Computed values

DFT (PBEsol) predicts that tetragonal SnZnO2 (I4_1/amd, no. 141) has a lowest zone-center optical phonon frequency (negative if imaginary) of -286.1 1/cm.
MACE-MPA-0+D3(BJ) (machine-learned potential) predicts that monoclinic Ag2ZnSnS3Te (Cm, no. 8) has a lowest zone-center optical phonon frequency (negative if imaginary) of 37.47 1/cm.